{"formula": "CHCCHCHCHO on Pt(111)", "xc": "rev-vdW-DF2", "shortest C–Pt bond length between adsorbate and surface [angstrom]": 1.98, "shortest O–Pt bond length between adsorbate and surface [angstrom]": 2.16, "longest C-C bond length in the adsorbate [angstrom]": 1.50, "carbon–oxygen bond length in the adsorbate [angstrom]": 1.28}